First-principles data

Calculations on the reaction Ru(EtCp)(NC4H4) → Ru(EtCp)* + NC4H4* (Ru(EtCp)(NC4H4) = (ethylcyclopentadienyl)(pyrrolyl)ruthenium) on Co (0001), bare (0.84 nm² supercell, gas pressure 10 Pa) with transition-state theory on r²SCAN+rVV10 (remark: this method missed its lab check on sticking probabilities; crowded by its periodic images; from a constrained structure, not a true saddle; the adsorbed molecule has a nearly broken bond; the product can fall back, so it assumes a further step that takes 1 s; with estimated vibrations) yield a log10(r_net / s⁻¹) per site at 150 °C, competing reactions neglected of -5.7, a log10(r_net / s⁻¹) per site at 250 °C, competing reactions neglected of -4.5, a log10(r_net / s⁻¹) per site at 350 °C, competing reactions neglected of -3.6 and a log10(r_net / s⁻¹) per site at 450 °C, competing reactions neglected of -3.0.
Calculations on the reaction Al(CH3)Cl* → Al(CH3)* + Cl* on Al/Rh-terminated RhAl(110) with rev-vdW-DF2 (remark: this method puts whole depositions too far uphill) yield a reaction energy relative to isolated adsorbed species, without coadsorbate interactions of -0.06 eV.
Calculations on the Al-O pair (Al_{Zn}–Oᵢ) in indium gallium zinc oxide (InGaZnO₄) (space group P2/m) (Ga and Zn ordered in rows, charge -1, C1 symmetry, local vibrational mode: the 4th highest of 5 found about its light atoms) with r²SCAN (remark: further local modes may be missing) yield a fraction of the mode's kinetic energy on an O atom 1.89 Å from the defect's Al (larger fraction of 2 such atoms) of 0.30, a normalised kinetic energy distribution (KED) weight of the O atom contributing more to the mode out of 2 nearby of 0.21, a fraction of the mode's kinetic energy on an O atom 1.89 Å from the defect's Al (smaller fraction of 2 such atoms) of 0.12, a mode kinetic energy fraction on the smaller contributor of 2 nearby O atoms of 0.10, a mode kinetic energy fraction on the defect Al of 0.06 and a mode kinetic energy fraction on the defect O of 0.05.
With HSE, we obtain for interstitial hydrogen near the interface between amorphous HfO₂ and the underlying amorphous InGaZn₄O₇ (depth of 1.6 Å in amorphous InGaZn₄O₇ from interface 2, 1 O neighbor(s) in charge state +1, 1 Hf and 2 Zn neighbor(s) in charge state -1, EF = E_VBM of a-InGaZn₄O₇, referenced to molecular H₂) (remark: one site in one model; not checked against measurements) a formation energy for a defect charge of +1 of -3.31 eV.